At the DFT-LDA level, WMoN₂ (space group Pmm2) shows a bulk modulus of 409 GPa.
At the DFT (PBEsol) level, La2NiZnSb4 (space group P-4m2) (-0.8% biaxial strain in the (110) plane) shows a mean atomic volume of 24 Å³/atom.
At the PBE+SOC level, Cd₂SeTe (space group P3m1) (under biaxial strain of -1.5% in the (112̄0) plane, other dimensions fixed) (remark: doubtful: the gap is so narrow that the bands may be crossed or inverted) shows a calculated direct band gap of 0.076 eV.
According to DFT (PBE), lithium orthotitanate (space group Cmcm) (uniaxial strain ∥ [001]: -0.5%) (remark: doubtful: the k-points may have missed a band edge, or a crossing of bands) has a conduction-band effective mass of 4.51 mₑ.